First-principles data

With ωB97M-V/SMD//B3LYP-D4 with no outer waters, we obtain for [Hf(C$_6$H$_4$O$_2$)$_2$(H$_2$O)$_3$](aq) (distorted pentagonal bipyramidal, singlet, ligand bound by 4 phenolic O; ligand, in any protonation state: catecholate) a lowest Wiberg bond order from Hf to the ligand's phenolic O of 0.53, a highest Wiberg bond order from Hf to the ligand's phenolic O of 0.70, a Hf–O$_w$ Wiberg bond index (min) of 0.34 and a largest Wiberg index between hafnium and any aqua ligand of 0.36.